Simulation summary

Y4ThN4 (I4/m) by DFT (r2SCAN) → elongation of the equilibrium shape 1, flatness of the equilibrium shape 1.12, share of the equilibrium shape on its main form of face 54 %, mean surface energy of the equilibrium shape 1.07 J/m², formation energy of a 5 nm particle -1.464 eV per atom, sphericity of the equilibrium shape 0.83
tetragonal HfPt5Al (P4/mmm) by DFT (r2SCAN) → elongation of the equilibrium shape 1, flatness of the equilibrium shape 1.1, share of the equilibrium shape on its main form of face 36.8 %, mean surface energy of the equilibrium shape 2.10 J/m², formation energy of a 5 nm particle -0.763 eV per atom, sphericity of the equilibrium shape 0.95
monoclinic YMg3Ni (P2_1/m) by r2SCAN+rVV10 → elongation of the equilibrium shape 1.02, flatness of the equilibrium shape 1.07, share of the equilibrium shape on its main form of face 17 %, mean surface energy of the equilibrium shape 1.069 J/m², formation energy of a 5 nm particle 0.033 eV per atom, sphericity of the equilibrium shape 0.96
CuAl2-type FeSn2 by DFT (r2SCAN) → elongation of the equilibrium shape 1, flatness of the equilibrium shape 1.13, mean surface energy of the equilibrium shape 0.771 J/m², formation energy of a 5 nm particle 0.245 eV per atom, sphericity of the equilibrium shape 0.92
orthorhombic Y2ZnSe (Cmcm) by DFT (r2SCAN) → elongation of the equilibrium shape 1.01, flatness of the equilibrium shape 1.68, share of the equilibrium shape on its main form of face 50 %, mean surface energy of the equilibrium shape 0.71 J/m², formation energy of a 5 nm particle -1.075 eV per atom, sphericity of the equilibrium shape 0.82
trigonal Zr9O2N4 (P-3c1) by DFT (r2SCAN) → elongation of the equilibrium shape 1.11, flatness of the equilibrium shape 1, mean surface energy of the equilibrium shape 1.96 J/m², formation energy of a 5 nm particle -1.613 eV per atom, sphericity of the equilibrium shape 0.96
Ba4O3(OH)2 (P-3m1) by DFT (r2SCAN) → elongation of the equilibrium shape 1, flatness of the equilibrium shape 3.825, share of the equilibrium shape on its main form of face 65 %, mean surface energy of the equilibrium shape 0.20 J/m², formation energy of a 5 nm particle -2.311 eV per atom, sphericity of the equilibrium shape 0.65
chalcopyrite Ga2SbAs by r2SCAN+rVV10 → elongation of the equilibrium shape 1.02, flatness of the equilibrium shape 1, share of the equilibrium shape on its main form of face 53 %, mean surface energy of the equilibrium shape 0.774 J/m², formation energy of a 5 nm particle -0.151 eV per atom, sphericity of the equilibrium shape 0.94
YIrGa (Pnma) by DFT (r2SCAN) → elongation of the equilibrium shape 1.03, flatness of the equilibrium shape 1.13, share of the equilibrium shape on its main form of face 24 %, mean surface energy of the equilibrium shape 1.40 J/m², formation energy of a 5 nm particle -0.736 eV per atom, sphericity of the equilibrium shape 0.96
Hf2BN (Cmcm) by DFT (r2SCAN) → elongation of the equilibrium shape 1.01, flatness of the equilibrium shape 1.18, share of the equilibrium shape on its main form of face 54 %, mean surface energy of the equilibrium shape 2.04 J/m², formation energy of a 5 nm particle -1.128 eV per atom, sphericity of the equilibrium shape 0.871
trigonal Sc3Bi2S (P-3m1) by DFT (r2SCAN) → elongation of the equilibrium shape 1.03, flatness of the equilibrium shape 1, share of the equilibrium shape on its main form of face 100 %, mean surface energy of the equilibrium shape 0.452 J/m², formation energy of a 5 nm particle -1.085 eV per atom, sphericity of the equilibrium shape 0.81
orthorhombic Ba3Tl2O (Cmcm) by r2SCAN+rVV10 → elongation of the equilibrium shape 1.07, flatness of the equilibrium shape 1, share of the equilibrium shape on its main form of face 24 %, mean surface energy of the equilibrium shape 0.52 J/m², formation energy of a 5 nm particle -1.085 eV per atom, sphericity of the equilibrium shape 0.96
Ruddlesden–Popper Sr3Ti2O7 (I4/mmm) by r2SCAN+rVV10 → elongation of the equilibrium shape 1, flatness of the equilibrium shape 1.29, share of the equilibrium shape on its main form of face 39 %, mean surface energy of the equilibrium shape 1.165 J/m², formation energy of a 5 nm particle -3.340 eV per atom, sphericity of the equilibrium shape 0.89
hexagonal RbSc3Se4 (P6_3/mmc) by r2SCAN+rVV10 → elongation of the equilibrium shape 1, flatness of the equilibrium shape 1.27, share of the equilibrium shape on its main form of face 32 %, mean surface energy of the equilibrium shape 0.72 J/m², formation energy of a 5 nm particle -1.712 eV per atom, sphericity of the equilibrium shape 0.92
cubic Ca3Ni4Ge4 (I-43m) by DFT (r2SCAN) → elongation of the equilibrium shape 1, flatness of the equilibrium shape 1, mean surface energy of the equilibrium shape 1.21 J/m², formation energy of a 5 nm particle -0.412 eV per atom, sphericity of the equilibrium shape 0.98, share of the equilibrium shape on {100} 1 %
monoclinic FeCo3B4 (Pm) by DFT (r2SCAN) → elongation of the equilibrium shape 1.086, flatness of the equilibrium shape 1.11, share of the equilibrium shape on its main form of face 34 %, mean surface energy of the equilibrium shape 2.51 J/m², formation energy of a 5 nm particle -0.099 eV per atom, sphericity of the equilibrium shape 0.92